We ran PBEsol on a free-standing 2D crystal of Tl2AlGaSe2Te2 and found that its mean electron effective mass is 0.16 electron masses.
When AgCrSSe (space group R3m) is calculated with PBE, the mean electron effective mass is 0.38 electron masses.
When Cd2BVO6 (space group R3) (fixed Mg2BVO6 cell) is calculated with PBEsol, the mean electron effective mass is 1.13 electron masses.
When Al2PAs (space group P3m1) is calculated with PBEsol, the mean electron effective mass is 0.32 electron masses.
When Li2CdSiTe4 (space group I-4) (+4.5% shear deformation between [100] and [001]) is calculated with PBE (remark: doubtful), the mean electron effective mass is 0.61 electron masses.
We ran PW91 on MgZnSi2As4 (space group I-4) (under uniaxial strain of -1.2% in the [110] direction) (remark: doubtful) and found that its mean electron effective mass is 0.11 electron masses.
When WMo3Se8 (space group P-6m2) is calculated with PBE, the mean electron effective mass is 0.58 electron masses.
When NaLiNb2O6 (space group R3) is calculated with vdW-DF2, the mean electron effective mass is 1.36 electron masses.